Formula & Case & Theory & Remark & Mean Cu-C bond length between added atoms and the substrate [Å] & Mean Cu-Si bond length between added atoms and the substrate [Å] \\
\hline
fcc Cu(110) capped with a thin melt-quenched SiC layer & film areal density 44×10¹⁴ cm⁻², averaged over 2 structural models, A = 108 Å² & DFT-r2SCAN & a learned potential made the layer & 2.23 & 2.49 \\